## baddeleyite-type HfO2, interstitial Ta atom (Ta(i)), net spin 1 μB at charge -2 and 0 μB at charge -3
DFT-r2SCAN results
remark: one charge is never the lowest (negative U); the carrier changes its orbital on the way; one charge would lose its carrier to a band; such barriers missed their lab check, and real ones can be far lower
classical capture barrier from the configuration-coordinate curves (electron capture at charge -2): 0.31 eV

## InGaZnO4 in P2/m, interstitial Ga, with its cations ordered, net spin 0 μB at charge +3 and 1 μB at charge +2, in a metastable form at charge +3
DD-r2SCAN results
remark: the same atoms are lower as another defect; one charge is never the lowest (negative U); from an extrapolated curve; such barriers missed their lab check, and real ones can be far lower
classical capture barrier from the configuration-coordinate curves (electron capture at charge +3): 0.01 eV
Marcus capture barrier (electron capture at charge +3): 0.01 eV
Marcus capture barrier (hole capture at charge +2): 1.03 eV

## beta-Si3N4 in P63/m, Mn on Si's site, net spin 2 μB at charge +1 and 3 μB at charge 0
HISS results
remark: such barriers missed their lab check, and real ones can be far lower
classical capture barrier from the configuration-coordinate curves (hole capture at charge 0): 0.00 eV
Marcus capture barrier (hole capture at charge 0): 0.01 eV

## 3C-SiC, Ni substituting for Si (Ni(Si)), net spin 0 μB at charge +2 and 1 μB at charge +1
HISS results
remark: such barriers missed their lab check, and real ones can be far lower
classical capture barrier from the configuration-coordinate curves (hole capture at charge +1): 0.03 eV
Marcus capture barrier (hole capture at charge +1): 0.04 eV